We ran r²SCAN on tetragonal Zr2MoAu (P4/mmm, tetragonal) and found that its elastic constant C11 is 236 GPa, its elastic constant C12 is 118 GPa, its elastic constant C13 is 110 GPa, its elastic constant C33 is 192 GPa, its elastic constant C44 is 35.7 GPa and its elastic constant C66 is 30.3 GPa. We ran r²SCAN on orthorhombic SrRuO3 (Cmcm, orthorhombic) and found that its elastic constant C44 is 89.8 GPa, its elastic constant C55 is 78.7 GPa and its elastic constant C66 is 94.2 GPa.